{"compound": "HfO2 (Pbcn, SG 60) with beryllium at 3.12% of cation sites, charge neutrality being kept by oxygen vacancies at 1.56% of oxygen sites", "system": "clamped to the polar phase's (111) plane at +2% biaxial strain, in its own lowest orientation, one quasi-random Hf31BeO63 cell", "method": "r²SCAN+rVV10", "cell volume divided by the number of cation sites [Å^3]": 35.65, "σ∥ (mean in-plane stress, tensile positive) [GPa]": 1.3}